{"formula": "4H-zinc monosulfide", "case": "P63mc symmetry prior to optimization", "xc": "B3PW91", "calculated band gap [eV]": 3.4, "experimental value": "band gap 3.85 eV (4H)"}
{"formula": "C1 Hf1 N1 Zr1", "sg": "R3m", "case": "biaxial ε∥ = +3%, (0001) plane", "xc": "DFT (PBEsol)", "calculated band gap [eV]": 0.0}